Sr8Ca [I4/mmm], (100) surface, 12.4 Å film / r2SCAN / average nearest-neighbor distance ⟨d_NN⟩ 4.186 angstrom / film thickness t from the outermost nuclear positions 10.54 angstrom / closest atom–atom distance 4.138 angstrom
ZnNiHf₂N [P4/nmm, tetragonal], (100) surface plane, 11.9 Å film / r2SCAN / average nearest-neighbor distance ⟨d_NN⟩ 2.311 angstrom / film thickness t from the outermost nuclear positions 11.09 angstrom / closest atom–atom distance 2.047 angstrom
InPdPtSc [F4̄3m, cubic], (110) surface plane, 9.2 Å film / r2SCAN / average nearest-neighbor distance ⟨d_NN⟩ 2.728 angstrom / film thickness t from the outermost nuclear positions 7.252 angstrom / closest atom–atom distance 2.664 angstrom
Au5Sn [R32], (10-10) surface, 5.9 Å film / PBEsol / average nearest-neighbor distance ⟨d_NN⟩ 2.673 angstrom / film thickness t from the outermost nuclear positions 4.211 angstrom / closest atom–atom distance 2.564 angstrom
InN, (101̄0) surface plane, 6.1 Å film / r2SCAN / average nearest-neighbor distance ⟨d_NN⟩ 2.072 angstrom / film thickness t from the outermost nuclear positions 4.126 angstrom / closest atom–atom distance 2.049 angstrom
TiY₈ [I4/mmm, tetragonal], (101) surface plane, 8.8 Å film / r2SCAN / average nearest-neighbor distance ⟨d_NN⟩ 3.100 angstrom / film thickness t from the outermost nuclear positions 7.732 angstrom / closest atom–atom distance 2.769 angstrom
InHf₂C [R3m, rhombohedral], (112̄0) surface plane, 9.8 Å film / r2SCAN / average nearest-neighbor distance ⟨d_NN⟩ 2.400 angstrom / film thickness t from the outermost nuclear positions 8.182 angstrom / closest atom–atom distance 2.105 angstrom
Zn₂NbMg [P4/mmm, tetragonal], (110) surface plane, 4.1 Å film / r2SCAN / average nearest-neighbor distance ⟨d_NN⟩ 2.697 angstrom / film thickness t from the outermost nuclear positions 2.815 angstrom / closest atom–atom distance 2.680 angstrom
BiRuSb [P2₁/c, monoclinic], (010) surface plane, 13.6 Å film / r2SCAN / average nearest-neighbor distance ⟨d_NN⟩ 2.637 angstrom / film thickness t from the outermost nuclear positions 12.39 angstrom / closest atom–atom distance 2.512 angstrom
CoS₂ [Pa3̄, cubic], (001) surface plane, 8.1 Å film / PBEsol / average nearest-neighbor distance ⟨d_NN⟩ 2.171 angstrom / film thickness t from the outermost nuclear positions 6.660 angstrom / closest atom–atom distance 2.141 angstrom
Pt₄Co₃Fe₂ [C2/m, monoclinic], (001) surface plane, 7.5 Å film / PBEsol / average nearest-neighbor distance ⟨d_NN⟩ 2.475 angstrom / film thickness t from the outermost nuclear positions 6.253 angstrom / closest atom–atom distance 2.450 angstrom
AuNi [P4/nmm, tetragonal], (001) surface plane, 20.8 Å film / PBEsol / average nearest-neighbor distance ⟨d_NN⟩ 2.508 angstrom / film thickness t from the outermost nuclear positions 18.54 angstrom / closest atom–atom distance 2.376 angstrom
Zr₆CO₂ [P3̄1m, trigonal], (101̄0) surface plane, 14.6 Å film / r2SCAN / average nearest-neighbor distance ⟨d_NN⟩ 2.245 angstrom / film thickness t from the outermost nuclear positions 12.87 angstrom / closest atom–atom distance 2.138 angstrom
HgPb₂O₂Cl₂ [C2/m, monoclinic], (110) surface plane, 3.7 Å film / r2SCAN / average nearest-neighbor distance ⟨d_NN⟩ 2.276 angstrom / film thickness t from the outermost nuclear positions 2.100 angstrom / closest atom–atom distance 1.969 angstrom
ZnBaOS [Pca2₁, orthorhombic], (100) surface plane, 15.6 Å film / HSE06 / average nearest-neighbor distance ⟨d_NN⟩ 2.205 angstrom / film thickness t from the outermost nuclear positions 13.24 angstrom / closest atom–atom distance 1.871 angstrom
NbW2 [Cmmm], (100) surface, 9.6 Å film / r2SCAN / average nearest-neighbor distance ⟨d_NN⟩ 2.632 angstrom / film thickness t from the outermost nuclear positions 8.025 angstrom / closest atom–atom distance 2.445 angstrom
RbCdIrCl6 [P312], (11-20) surface, 13.0 Å film / HSE06 / average nearest-neighbor distance ⟨d_NN⟩ 2.450 angstrom / film thickness t from the outermost nuclear positions 12.82 angstrom / closest atom–atom distance 2.236 angstrom
AlTiN₂ [R3̄m, rhombohedral], (112̄0) surface plane, 7.2 Å film / r2SCAN / average nearest-neighbor distance ⟨d_NN⟩ 1.985 angstrom / film thickness t from the outermost nuclear positions 5.678 angstrom / closest atom–atom distance 1.943 angstrom
BaMg5Pt2 [Immm], (010) surface, 8.2 Å film / r2SCAN / average nearest-neighbor distance ⟨d_NN⟩ 2.749 angstrom / film thickness t from the outermost nuclear positions 6.920 angstrom / closest atom–atom distance 2.570 angstrom
Ir₄TiSc₃ [P4/mmm, tetragonal], (110) surface plane, 4.4 Å film / r2SCAN / average nearest-neighbor distance ⟨d_NN⟩ 2.628 angstrom / film thickness t from the outermost nuclear positions 2.370 angstrom / closest atom–atom distance 2.504 angstrom
Al₂MnGe, (001) slab, about 8 Å thick (on the ordered crystal's own axes), with In for the outermost Al / PBEsol / average nearest-neighbor distance ⟨d_NN⟩ 2.585 angstrom / thickness t measured between outermost atomic centres 8.203 angstrom / nearest-neighbour separation between a substitutional atom and the host film 3.012 angstrom
CdLiPSe₄ [I4̄, tetragonal], (100) surface plane, 6.2 Å film / HSE06 / average nearest-neighbor distance ⟨d_NN⟩ 2.287 angstrom / film thickness t from the outermost nuclear positions 5.841 angstrom / closest atom–atom distance 2.129 angstrom
RuLa₅Te₄ [I4/m, tetragonal], (001) surface plane, 6.4 Å film / r2SCAN / average nearest-neighbor distance ⟨d_NN⟩ 2.965 angstrom / film thickness t from the outermost nuclear positions 3.647 angstrom / closest atom–atom distance 2.763 angstrom
UAsTe [P4/nmm], (100) surface, 4.1 Å film / PBEsol / average nearest-neighbor distance ⟨d_NN⟩ 2.844 angstrom / film thickness t from the outermost nuclear positions 2.870 angstrom / closest atom–atom distance 2.750 angstrom